Calculations on a Zn atom (with a share of the trapped electrons; neighbours O at 1.79, 1.83 and 2.50 Å; nearest metal Zn at 2.81 Å; 2.21 Å from the defect) at an O vacancy (charge 0; the missing O was bonded to 1 Ga and 2 Zn; nearest metals Ga at 1.5 Å, Zn at 1.5 Å, Zn at 2.2 Å, Zn at 3.2 Å and Zn at 3.6 Å) in amorphous Ga-Zn oxide (Ga:Zn = 1:5) with r²SCAN (remark: a learned potential made the glass) yield a number of s electrons gained within the atom's sphere on introducing the defect of 0.08.
Calculations on a Pb dopant on a Si site in β-silicon nitride (charge -1, spin 1/2, about Cs symmetry, nucleus: N with 2 Si at 1.66 Å and 1 Pb at 2.13 Å, 2.13 Å from the atom with the most spin) with r2SCAN on HSE06 geometries (remark: this charge is never the stable one) yield a ¹⁴N quadrupole coupling constant e²qQ/h of -2.06 MHz and a N↑ − N↓ in the atom's Voronoi cell of 0.097 electrons.
Calculations on a surface O atom (bonded to 3 Hf; 4.7 Å below the adsorbate-free surface's top heavy atom; one of 2 alike) beside intact adsorbed AlCl3 on fluorinated (-111) facet of m-HfO2 (θ_F = 18.3 nm⁻²) (coverage = 0.76/nm2) with PBEsol ΔSCF on r2SCAN+rVV10 geometries (remark: its lab check passed, but had no case like this; the surface is metastable, as it has a lower form; a bond of the surface opens) yield a binding energy E_b of the oxygen 1s level with respect to the vacuum level of the surface without adsorbates (calibrated to one measured line) of 537.43 eV and an O 1s relative binding energy (substrate line set to zero) of -0.40 eV.
Calculations on an O atom (bonded to 3 In and 1 Zn; 3.06 Å from the defect) at an O vacancy (charge +2; the missing O was bonded to 2 In, 1 Ga and 1 Zn; nearest metals In at 2.1 Å, Zn at 2.3 Å, Ga at 2.5 Å, In at 2.7 Å and In at 3.4 Å) in amorphous 4:2:3 indium-gallium-zinc oxide with LAK on r2SCAN geometries (remark: such values missed their lab check; a learned potential made the glass) yield an oxygen-17 quadrupolar coupling C_Q of 2.24 MHz.
With DD-PBE0 on HSE06 geometries, we obtain for an Ir dopant on a Ti site in rutile (titanium dioxide) (charge +3, spin 1, about D2h symmetry, nucleus: O with 3 Ti at 1.94 to 1.98 Å, 3.54 Å from the atom with the most spin, mean of 4 alike) (remark: the ground state is unsure) a ¹⁷O isotropic hyperfine coupling constant of -1.46 MHz, an electron–nuclear dipolar coupling constant T for ¹⁷O (A∥ = A_iso + 2T) of -0.73 MHz, a ¹⁷O quadrupolar coupling constant C_Q of 1.52 MHz and a N↑ − N↓ in the atom's Voronoi cell of 0.011 electrons.
Calculations on an F atom (in C5H5F3O2; bonded to C; one of 3 alike) of reacted trifluoroacetylacetone (enol) (turned into C6H8F3O2 (with CH3 from the slab, on Si)) on α-cristobalite SiO2 (101) with a trimethylsiloxy grafting density of 2.4 nm⁻² and a surface OH density of 2.4 nm⁻² (coverage = 0.61/nm2) with PBEsol ΔSCF on r2SCAN+rVV10 geometries (remark: its lab check passed, but had no case like this; one of several forms of this termination; other products may be lower) yield a binding energy E_b of the fluorine 1s level with respect to the vacuum level of the surface without adsorbates (calibrated to one measured line) of 692.58 eV.
With binary-encounter-Bethe (BEB) theory on G0W0 levels//ωB97X-D3(BJ), we obtain for gaseous ReF3 (name: rhenium trifluoride) (remark: not checked against measurements) a total ionization cross section at an incident electron energy of 70 eV of 8.60 Å², a total ionization cross section at an incident electron energy of 100 eV of 8.87 Å², a total ionization cross section at an incident electron energy of 200 eV of 7.78 Å², a total ionization cross section at an incident electron energy of 500 eV of 5.00 Å² and a total ionization cross section at an incident electron energy of 1000 eV of 3.15 Å².
Calculations on the reaction SiH3N(CH3)2* → SiH2N(CH3)2* + H* on Si-terminated NbSi2(10-12) precovered with 6.5 Br per nm² (1.53 nm² cell) with harmonic transition-state theory on r2SCAN+rVV10//rev-vdW-DF2 (remark: the same calculation in rev-vdW-DF2 missed its lab check on clean surfaces' barriers; the surface itself rearranges; the layer rearranges into a higher form than its reference, and a lower one may exist; getting through the layer probably has a higher barrier; may be too fast, as any rise to the separated fragments isn't counted) yield a log10 of the forward rate constant in s⁻¹ at 200 °C of 3.9, a log10 of the forward rate constant in s⁻¹ at 300 °C of 4.8, a log10 of the forward rate constant in s⁻¹ at 400 °C of 5.4 and a common logarithm of the reaction probability per surface collision from the gas phase at 300 °C, layer blocking not included of -7.9.